First-principles data

At the rev-vdW-DF2 level, Mg in place of one Mo atom 1.7 Å below the Si-terminated hexagonal MoSi2(10-11) surface (Mg relaxes off the site) (remark: this method missed its lab check on pure metals) shows a ΔE_sub (Mg from Mg(s), Mo to Mo(s)) of 1.28 eV and a seg. energy (ref. like site at depth 4.6 Å, negative favors this site) of -1.28 eV.